Computed values

[r2SCAN+rVV10] rearranged model of F-containing a-SiO2 with O replaced at an areal density of 2.1 nm⁻² by 2 F per O, cell area 1.45 nm² (remark: from a provisional projection; one patch of a glass that a learned potential made): ICOHP_avg,before of retained Si–O back bonds for surface Si that ends up bonded to 1 added F = -9.01 eV, post-modification mean ICOHP of surviving back bonds to O at surface Si bonded to 1 added F = -9.15 eV
[r2SCAN+rVV10] restructured a-InGaZnO4 with OH groups after adsorption of 3.4 HCl molecules per nm², cell area 1.16 nm² (remark: a rebuilt layer, which a real surface needn't reach; from a provisional projection; one patch of a glass that a learned potential made): ICOHP_avg,before of retained In–O back bonds for surface In that ends up bonded to 1 added Cl = -3.54 eV, post-modification mean ICOHP of surviving back bonds to O at surface In bonded to 1 added Cl = -3.23 eV